Zr5Si2.25Pt0.75 in P63/mcm, random alloy
functional: DFT-r2SCAN
ΔE_mix: 35.5 meV/atom
regular solution parameter Ω: 0.505 eV per shared site
ρ: 7.09 g/cc
(V − V_Vegard)/V_Vegard: 0.3 %

AlZr3N2 in P63/mmc, (10-10) surface, ending in 0.5 Al (out of AlZr) over Zr (out of ZrN), N (out of ZrN), Al0.5Zr (out of AlZr) and ZrN
functional: DFT-r2SCAN
tensile surface stress τ averaged over in-plane directions: 1.7 N/m